First-principles data

With r²SCAN, we obtain for an added boron atom in amorphous MoN (mean over cells, at the most stable site) (remark: a learned potential made the glass) a distance from B to the nearest host atom of 1.44 Å and a coordination number of B of 6.7.